When substitutional Si_(1−x)N_x (Fd-3m, x = 3.12%, [N] = 1.5×10²¹ cm⁻³) (periodically repeated neutral impurity with 3m point symmetry, at the pure host's r2SCAN lattice constants, SOC not included) is calculated with HSE06 on r2SCAN geometries (remark: not checked against measurements; another form is close in energy, and other methods may prefer it), the shift of the valence band edge on doping (aligned at the host's cores) is -0.050 eV, the spectral weight kept by the valence band edge is 81 %, the share of the valence band edge on N is 3.2 %, the spin splitting of the valence band edge (minority minus majority) is -0.039 eV, the shift of the conduction band edge on doping (aligned at the host's cores) is 0.001 eV and the spectral weight kept by the conduction band edge is 57 %.

When CH3F adsorbate on NiSi2(111), Si-terminated is calculated with RPBE//rev-vdW-DF2 (remark: the same calculation in rev-vdW-DF2 missed its lab check), the adsorption energy (negative if bound) is 0.06 eV and the formation energy (against CH4(g), HF(g) and H2(g)) is 1.27 eV.

When the gas-phase reaction BiH2Ph → BiH2 + Ph is calculated with PBE0-D3(BJ), the Bi-C distance to the leaving ligand in the reactant is 2.238 Å, the total Wiberg-Mayer bond order to the leaving ligand is 0.93, the relaxed force constant of the bond that breaks is 194 N/m, the Bader charge on the leaving ligand in the reactant is -0.33 e and the electronic dissociation energy to unrelaxed fragments is 264 kJ/mol.

When the gas-phase dissociative electron attachment e⁻ + MoCp(CO)3 → Mo(CO)3⁻ + Cp is calculated with r2SCAN-D4//ωB97X-D3(BJ) (remark: not checked against measurements), the thermochemical threshold energy at 0 K is 2.34 eV.

We ran HISS on V_O + H near the interface of a-HfO2 on a-InGa3Zn2O8 (2.5 Å from interface 1 on the amorphous InGa3Zn2O8 side) (remark: one site in one model; one charge is only metastable; the glass itself may hold the carrier; the passivant doesn't stay bonded at the defect; includes a wider rearrangement of the stack; the same calculation in HSE06 missed its lab check) and found that its transition level above valence band of amorphous InGa3Zn2O8 (+3/+1) is 3.82 eV.

When the Fe_Ga defect in zincblende gallium(III) antimonide is calculated with r2SCAN+rVV10, the unpaired electrons (charge -1) is 4 and the local moment on the Fe atom (charge -1, in its PAW sphere) is 3.20 μB.

When the reaction 1.321 TaSi2(s) + TaF5(g) → 0.4643 Ta5Si3(s) + 5/4 SiF4(g) is calculated with rev-vdW-DF2 (remark: this method missed its lab check, putting depositions too far uphill), the electronic reaction energy is -1.24 eV, the reaction free energy with each gas at 1 bar (200 °C) is -1.23 eV, the reaction free energy with each gas at 1 bar (300 °C) is -1.24 eV and the reaction free energy with each gas at 1 bar (400 °C) is -1.24 eV.

When a Zn atom (bonded to 5 O; 3.88 Å from the defect) at an O vacancy (charge +2; the missing O was bonded to 1 In, 1 Ga and 2 Zn; nearest metals Zn at 2.3 Å, Zn at 2.3 Å, Ga at 2.9 Å, Ga at 3.2 Å and In at 3.7 Å) in amorphous In-Ga-Zn-O (In:Ga:Zn = 4:2:3) is calculated with LAK on r2SCAN geometries (remark: such values missed their lab check; a learned potential made the glass; includes a lasting rearrangement of the glass), the quadrupole coupling C_Q of ⁶⁷Zn is 7.2 MHz.

When the mean line of the regular O atoms inside the amorphous HfO2 in a stack of GaAs(110)–HfO2 interface structure is calculated with PBEsol on HSE06 geometries (remark: one small model of the interface), the standard deviation over atoms of the initial-state O 1s shift is 0.27 eV.

We ran RPBE on r2SCAN geometries on copper diffusing by the vacancy mechanism in vanadium mononitride (No. 187) (on the N sublattice, in a pair with one N vacancy) (remark: not checked against measurements; an upper bound; activation energies built on it missed their lab check) and found that its migration barrier (within the (001) plane) is 2.51 eV, its upper bound on the migration barrier (in all three dimensions) is 3.82 eV and its top of the highest hop in which the guest moves (above the lowest guest-vacancy pair) is 0.10 eV.

When an O atom (bonded to 2 In and 2 Zn; 2.90 Å from the defect) at an O vacancy holding one H (charge +1; as H on metal; the missing O was bonded to 4 Zn; nearest metals Zn at 2.1 Å, Zn at 2.3 Å, Zn at 2.4 Å, Zn at 2.6 Å and Zn at 3.3 Å) in amorphous In-Ga-Zn-O (In:Ga:Zn = 1:1:4) is calculated with HSE06 on r2SCAN geometries (remark: such values missed their lab check; a learned potential made the glass; includes a lasting rearrangement of the glass), the quadrupole coupling C_Q of ¹⁷O is -2.56 MHz.

We ran r2SCAN on r2SCAN+rVV10 geometries on a free-standing fluorite (Fm-3m) CeO2(110) slab with 8 cation layers (4 HF adsorbed on each surface per 42 Å² cell) (remark: not checked against measurements) and found that its surface energy (mean of both faces, relative to the crystal and free HF at 0 K) is -1.04 J/m2, its energy relative to the bulk cubic (fluorite, Fm-3m) phase and free HF at 0 K is -337.8 meV per cation and its energy change from the bare film (per HF taken up, negative if favorable) is -1.467 eV.